Calculated properties

Within RPBE//rev-vdW-DF2, the reaction Si3H8* → SiH3SiH2* + SiH3* on Si-terminated Mo3Si(110) precovered with 14.8 F per nm² (1.35 nm² cell) (remark: the layer has a lower arrangement that the search missed; the surface itself rearranges; counts from the reactant's rearranged layer; the top may be too high, as its layer is in a higher form than the reactant's; may include a further rebuilding of the surface; the barrier may be too low, as DFT didn't follow the whole path; an earlier saddle may be higher; it binds differently on the clean surface) is found to have a transition-state energy relative to that on the clean surface, both referenced to the gas phase of 5.24 eV. Within r²SCAN, the La–Mg complex (La_Hf–Mg_Hf) in HfZrO4 (#7) (ordered alloy, ground-state structure in each charge state) (remark: the pair may not be bound; not checked against measurements) is found to have a lowest eigenvalue of the elastic dipole tensor in charge state -3, with the Fermi level at the VBM (positive for lattice expansion) of 12.6 eV, an intermediate principal value of the elastic dipole tensor (positive = expansive) for charge state -3, Fermi level at the VBM of 24.3 eV and a largest principal value of the elastic dipole tensor in charge state -3 with the Fermi level at the VBM (positive for lattice expansion) of 30.8 eV. a TaC/Hf0.5Zr0.5O2/TaC capacitor (polar Pca2_1 (001) film, (110) electrodes, short-circuited) (film thickness 8 cation planes, ordered cation arrangement, misfit strain taken up by rock-salt TaC, sharp interfaces, no domain walls, P measured from cubic fluorite) was studied in r²SCAN+rVV10 (remark: the same calculation in HSE06 missed its lab check), where its n-type SBH (polarization away from the interface) equals 1.99 eV, its E_C − E_F at the interface that the polarisation points towards equals 0.78 eV, its hole SBH at the interface on the tail side of the polarization vector equals 2.58 eV and its depth of the valence-band maximum below the electrode Fermi level (P toward the interface) equals 3.79 eV. A Zn atom (bonded to 5 O; 3.18 Å from the defect) at an O vacancy holding two H (charge +2; as one H on metal and a hydroxyl; the missing O was bonded to 2 In and 2 Zn; nearest metals Zn at 1.9 Å, In at 2.4 Å, Zn at 2.7 Å, In at 2.7 Å and Zn at 3.1 Å) in In-Zn-O in the amorphous phase (In:Zn at. ratio 1:2) was studied in LAK on r²SCAN geometries (remark: such values missed their lab check; a learned potential made the glass), where its ⁶⁷Zn NQCC (C_Q) equals -21.2 MHz. Within HSE06 on r²SCAN geometries, an O atom (bonded to 3 Ga; 2.69 Å from the defect) at an O vacancy holding one H (charge +1; as H on metal; the missing O was bonded to 3 Ga; nearest metals Ga at 1.7 Å, Ga at 1.9 Å, Ga at 2.3 Å, Ga at 3.0 Å and Ga at 3.7 Å) in Ga2O3 with an amorphous structure (remark: such values missed their lab check; a learned potential made the glass) is found to have a ¹⁷O quadrupole coupling constant (C_Q) of 6.03 MHz. Ga-site Os (Os_Ga) in GaAs (spin magnetic moments of 0 and 1 μB in charge states +1 and 0, respectively) was studied in HISS, where its generalized coordinate change ΔQ, charge states +1/0 equals 2.56 amu^½ Å and its maximum displacement of any atom between the q = +1 and q = 0 geometries equals 0.13 Å. An O atom (bonded to 2 Ga and 2 Zn; 2.66 Å from the defect) at an O vacancy with one H 3.5 Å away (charge -1; as H on metal; the missing O was bonded to 1 In and 3 Zn; the metals nearest to the vacant site are In at 1.6 Å, In at 1.8 Å, Zn at 2.0 Å, Zn at 3.6 Å and In at 3.9 Å) in a-InGaZnO4 (cooling rate 270 K/ps) was studied in HSE06 on r²SCAN geometries (remark: such values missed their lab check; a learned potential made the glass; metals trap two of the electrons, and in HSE06 such forms are almost never as stable as charge +1; includes a lasting rearrangement of the glass; the sign means little, as η is near 1), where its ¹⁷O quadrupole coupling constant (C_Q) equals -2.72 MHz. Within HSE, Ca on Al's site in wurtzite AlN (P63mc) (charge 0, spin 1/2, about Cs symmetry, nucleus: Al with 4 N at 1.88 to 1.90 Å, 3.27 Å from the atom with the most spin) (remark: the isotropic part lacks core polarization) is found to have a smallest-magnitude principal value of the ²⁷Al hyperfine tensor of -0.13 MHz, an intermediate-magnitude principal value of the ²⁷Al hyperfine tensor of -0.29 MHz and an aluminum-27 A-tensor principal value with the largest magnitude of 1.84 MHz. aqueous [Zr(C2H4NO2)(OH)(H2O)4]²⁺ (pentagonal bipyramidal, singlet, ligand bound by 1 O on N and 1 carbonyl O, protonated at amide N; ligand, in any protonation state: acetohydroxamate) was studied in ωB97M-V/SMD//B3LYP-D4 with no outer waters, where its E_HOMO equals -9.651 eV, its lowest virtual orbital energy ε_L (possibly a diffuse state) equals 0.377 eV, its solvation free energy (continuum model) equals -898.8 kJ/mol and its dipole moment about the center of mass equals 13.46 D. Within ωB97X-D3(BJ), the transition state of the gas-phase reaction Hf(CH3)2Cp2 + Si(OH)3(Si(OH)3) → Hf(Si(OH)3)(CH3)Cp2 + Si(OH)3(CH3) (singlet path, step 2 of 2; second reactant: a molecular model of an oxygen vacancy, which is an Si-Si bond; surface modeled: silica) (remark: another of the model's groups binds in the highest saddle, which may lie too low) is found to have an interatomic distance R(Hf-C) for the bond cleaved during the reaction of 4.73 Å, a Mayer bond order of the Hf–C bond broken in the reaction of 0.00, a length of the silicon–silicon bond that breaks during the reaction of 2.58 Å, a MBO(Si–Si), bond broken by the reaction of 0.65, a Hf–Si distance (bond formed in the reaction) of 3.46 Å and a Mayer bond order of the new Hf–Si bond made by the reaction of 0.31. gaseous SiCl2(OMe2) (name: dichloro(dimethyl ether)silicon) was studied in G0W0@ωB97X-D3(BJ)//ωB97X-D3(BJ), where its IE of occupied level 1, numbered from the top with degenerate levels merged equals 8.7 eV, its IE of occupied level 2, numbered from the top with degenerate levels merged equals 10.9 eV, its IE of occupied level 3, numbered from the top with degenerate levels merged equals 11.3 eV, its IE of occupied level 4, numbered from the top with degenerate levels merged equals 11.6 eV, its IE of occupied level 5, numbered from the top with degenerate levels merged equals 12.1 eV and its IE of occupied level 6, numbered from the top with degenerate levels merged equals 12.3 eV. Sb in place of one N atom 4.8 Å below the N-terminated ε-TaN(10-11) surface was studied in rev-vdW-DF2, where its z(Sb) − z(top atoms of clean surface) equals -4.71 Å, its off-site displacement of Sb equals 0.27 Å, its shortest Sb–Ta distance equals 2.41 Å, its shortest Sb–N distance equals 2.80 Å, its Bader charge on Sb equals -0.57 e and its maximum host-atom displacement equals 0.54 Å. Within r²SCAN, an O atom (bonded to 2 In and 2 Ga; 3.41 Å from the defect) at interstitial H (charge +1; as a hydroxyl; nearest metals Ga at 2.5 Å, In at 2.6 Å, Ga at 2.6 Å, In at 2.7 Å and In at 2.9 Å) in In-Ga-O in the amorphous phase (In:Ga at. ratio 1:2) (remark: not checked against measurements; a learned potential made the glass; without the cell's charged background, about 0.2 eV higher per unit of positive charge; with the core hole its sign may differ) is found to have an initial-state ΔBE(O 1s) vs. the O mean in the defect-free film of 0.64 eV and a defect-induced initial-state shift in the O 1s binding energy of the same atom of 0.28 eV. Within a mean-field microkinetic model on rev-vdW-DF2 (worse than guessing on published processes), thermal ALD of Mo on Mo(321) from Mo(N(CH3)2)4, then H2 (doses: 10 Pa for 2 s then 100 Pa for 10 s, with 5 s purges) (remark: this model missed its lab check; every site acts as a step edge in the model; the model has no sink for the precursor's carbon, so any that stays limits growth; saturation is unsure, as dense layers rebuild the surface; no growth of Mo, with solid MoC favoured; that may be false, as this functional puts deposition too far uphill) is found to have a net areal density of Mo atoms added per cycle at 400 °C of 0.00 atoms/nm². The etch step (*O)SiF3 + Cl(g) → *O• + SiClF3(g) (Cl• breaking the last Si-O back bond, from the Si side; once the site has reacted with 2 HF) on α-cristobalite SiO2(101) with 4.9 F per nm² (1.63 nm² cell) was studied in transition-state theory on RPBE//r²SCAN+rVV10 (remark: r2SCAN+rVV10 missed its lab check on barriers; semilocal DFT tends to lower or remove radicals' barriers; without the halogen atom's spin-orbit coupling), where its log10 of the rate per empty site in s⁻¹ for gas-phase reactant at 1 Torr crossing the barrier at 25 °C equals -14.7, its log10 of the rate per empty site in s⁻¹ for gas-phase reactant at 1 Torr crossing the barrier at 250 °C equals -6.6 and its log10 of the rate per empty site in s⁻¹ for gas-phase reactant at 1 Torr crossing the barrier at 600 °C equals -2.3. Within optB86b-vdW on r²SCAN geometries, In diffusion by exchange with a vacancy in NbC (#225) (occupying the Nb lattice site, associated with a missing Nb atom) (remark: not checked against measurements; an upper bound; activation energies built on it missed their lab check) is found to have a migration barrier in all three dimensions of 3.78 eV and a highest saddle-point energy for solute jumps, relative to the most stable solute–vacancy pair of 1.47 eV. An O atom (neighbours In at 2.05 Å (which has 5 O), In at 2.06 Å (5 O), In at 2.14 Å (5 O); 2.54 Å from the defect) at an O vacancy with one H 3.5 Å away (charge -1; as H on metal; the missing O was bonded to 3 In and 1 Zn; the metals nearest to the vacant site are In at 1.9 Å, In at 2.2 Å, In at 2.2 Å, In at 2.4 Å and Zn at 2.9 Å) in a-In–Ga–Zn–O with cation ratio In:Ga:Zn = 4:2:3 was studied in r²SCAN (remark: not checked against measurements; a learned potential made the glass; it may ionize in a larger cell; metals trap two of the electrons, and in HSE06 such forms are almost never as stable as charge +1; without the cell's charged background, about 0.2 eV higher per unit of positive charge; with the core hole its sign may differ), where its initial-state ΔBE(O 1s) vs. the O mean in the defect-free film equals -1.42 eV and its defect-induced initial-state shift in the O 1s binding energy of the same atom equals -1.18 eV. Within ωB97M-V//r²SCAN+rVV10, the reaction GaBr* + F* + SiBr4(g) → GaBr2* + SiFBr3(g) at a top Ga atom (originally bonded to 3 N and 3 F) on 3/4-ML F-covered GaN(0001) (ML = one F per top Ga) (lateral cell area of 1.40 nm²) (remark: not checked against measurements; a state may be metastable; the polar slab has an unscreened field) is found to have a reaction energy of the ligand uptake step of -1.12 eV. Ti-site Ir (Ir_Ti) in tetragonal SrTiO3 (charge 0, spin 1/2, about C1 symmetry, nucleus: O with 2 Ti at 1.89 to 2.03 Å and 2 Sr at 2.67 to 2.69 Å, 4.26 Å from the atom with the most spin) was studied in r²SCAN on HSE06 geometries (remark: some of the distortion may be the host's own; in a test radical the isotropic part was over 25% off the all-electron value), where its isotropic ¹⁷O hyperfine constant A_iso equals -1.83 MHz and its A_dip(¹⁷O) (A∥ = A_iso + 2A_dip) equals -1.65 MHz. N replacing O, plus added F, near the interface of an amorphous HfO2 layer on amorphous In2O3 (depth in a-In2O3 = 5.5 Å, relative to interface 1) was studied in r²SCAN (remark: one site in one model; one charge is only metastable; includes a wider rearrangement of the stack; an unsure charge correction; its depth differs with its charge; the same calculation in HSE06 missed its lab check), where its Fermi level above the amorphous In2O3 VBM at which charge states +6 and +5 have equal formation energy equals 2.19 eV. ZnSe (F-43m) (in tension along [111], other stresses relaxed) was studied in GGA-PBEsol, where its true axial stress σ_t under 1% tensile strain equals 0.98 GPa, its true axial stress σ_t under 2.5% tensile strain equals 2.46 GPa, its true axial stress σ_t under 5% tensile strain equals 4.84 GPa, its true axial stress σ_t under 7.5% tensile strain equals 7.04 GPa, its true axial stress σ_t under 10% tensile strain equals 8.92 GPa and its true axial stress σ_t under 12.5% tensile strain equals 10.2 GPa. the gas-phase protolysis Pt(CH3)CpI2 + HI → PtCpI3 + CH4 was studied in ωB97M-V//ωB97X-D3(BJ), where its Eckart κ(T) for the highest transition state at T = 100 °C equals 1.5, its Eckart κ(T) for the highest transition state at T = 200 °C equals 1.3, its Eckart κ(T) for the highest transition state at T = 300 °C equals 1.2 and its Eckart κ(T) for the highest transition state at T = 400 °C equals 1.1. Within GGA-PBEsol, Re_2 on single-layer MoSe2 (non-reacted adsorption configuration) (remark: the same calculation in r2SCAN+rVV10 missed its lab check; rests on an intact structure that is metastable against reacting with the surface; the flat form isn't level) is found to have an E(heaped or upright) − E(flat-lying) of -0.51 eV. An In atom (bonded to 5 O at 2.10 to 2.21 Å) in In2O3 with an amorphous structure (no defects, quench #7) was studied in LAK on r²SCAN geometries (remark: such values missed their lab check, which had only other elements; a learned potential made the glass), where its C_Q (e²qQ/h) of ¹¹⁵In equals -150 MHz. Within HISS, near-interfacial V_O defect with one Cl atom added, a-HfO2 on a-InGaZnO4 (depth in a-HfO2 = 5.7 Å, relative to interface 1) (remark: one site in one model; a lower structure may be missing; the passivant doesn't stay bonded at the defect; includes a wider rearrangement of the stack; its depth differs with its charge; not checked against measurements) is found to have a passivation energy with respect to molecular Cl2 for E_F at midgap of amorphous InGaZnO4 (exothermic < 0) of -0.27 eV and an energy change on passivation from HCl, evolving 1/2 H2, with the Fermi level at midgap of amorphous InGaZnO4 (exothermic < 0) of 0.75 eV. Within DD-r²SCAN, S-site C (C_S) in 2H-MoS2 (#194) (spin magnetic moments of 0 and 1 μB in charge states 0 and -1, respectively) is found to have a generalized coordinate change ΔQ, charge states 0/-1 of 0.89 amu^½ Å and a maximum displacement of any atom between the q = 0 and q = -1 geometries of 0.14 Å. Within rev-vdW-DF2, CH3CH2O on the cymene-covered Ru(0001) surface (0.6 cymene nm⁻²) (1.59 nm² cell, cymene: p-cymene) (remark: this method missed its lab check on clean surfaces) is found to have a formation energy relative to CH4(g), H2O(g) and H2(g) of 0.79 eV. calcium-doped Hf0.25Zr0.75O2 in the polar Pca2_1 phase, Ca on 6.25% of cation sites with compensating V_O on 3.12% of O sites (0 GPa, Zr23Hf7Ca2O62 quasirandom supercell, single configuration, single domain, 1-axis on the long axis, 3-axis on the polarization vector as defined from cubic fluorite) was studied in HSE (remark: not checked against measurements), where its stiffness coefficient C11 equals 329 GPa, its stiffness coefficient C22 equals 374 GPa, its stiffness coefficient C33 equals 380 GPa, its stiffness coefficient C23 equals 127 GPa, its stiffness coefficient C13 equals 103 GPa and its stiffness coefficient C12 equals 131 GPa. Within r²SCAN, Ga diffusion by exchange with a vacancy in CoSi2 (#225) (at a Si lattice site with a paired Si vacancy, rich limits bounded by the pure elements or by spontaneously forming vacancies, no competing compounds included) (remark: this method missed its lab check; a structure wasn't relaxed in its final electronic state; a saddle isn't fully relaxed; an upper bound; diffusion in real samples may be far faster) is found to have a Co-rich activation energy for diffusion via equilibrium vacancies of 3.25 eV and a Si-rich activation energy for diffusion via equilibrium vacancies of 3.86 eV. Within r²SCAN, a Zn atom (bonded to 4 O; 3.65 Å from the defect) at interstitial H (charge -1; as a hydroxyl; nearest metals Zn at 2.4 Å, Zn at 2.4 Å, Zn at 2.4 Å, Zn at 2.7 Å and Ga at 2.9 Å) in Ga-Zn-O in the amorphous phase (Ga:Zn at. ratio 1:2) (remark: such values missed their lab check; a learned potential made the glass; it may ionize in a larger cell; metals trap two of the electrons, and in HSE06 such forms are almost never as stable as charge +1; includes a lasting rearrangement of the glass) is found to have a ⁶⁷Zn NQCC (C_Q) of 30.1 MHz and an EFG asymmetry parameter η of 0.61. the reaction NiCp2* + H* → Ni(Cp)* + CpH* on Ni(111) was studied in optB88-vdW//rev-vdW-DF2 (remark: this method puts whole depositions too far uphill), where its energy change of the surface reaction, each species adsorbed on its own equals -1.27 eV. Within r²SCAN, an O interstitial defect near the SiO2–GaN(1-100) interface (0.6 Å into the amorphous SiO2 from interface 1, bonded to 2 Si at charge 0) (remark: one site in one model; shallow levels aren't counted; the defect moves or rebonds away from this site) is found to have a stable charge state q for E_F anywhere in the GaN band gap of 0.00 e.